According to optB88-vdW//rev-vdW-DF2, MoO2Cl2* dissociation to MoOCl2* + O* on NH/Mo(321) with 12.6 NH species/nm² (1.11 nm² of surface per periodic cell) (remark: the same calculation in rev-vdW-DF2 missed its lab check on clean surfaces' barriers; a bond is so stretched that an adsorbate may be little more than its pieces; it may split as it lands; the barrier may be far too high, as the path may not begin at the reactant's lowest pose; the layer rearranges into a higher form than its reference, and a lower one may exist; the barrier may be far too high, as the top wasn't joined to the reactant; no saddle, as the path falls straight to the products) has a barrier along the proposed path, relative to the adsorbed reactant of 0.64 eV.